{"formula": "Se3S", "sg": "P1", "xc": "rSCAN", "remark": "doubtful: it includes the strain energy of another functional's geometry", "mixing enthalpy (reference states: S and Se, both in space group C2221) [meV/atom]": 15.29}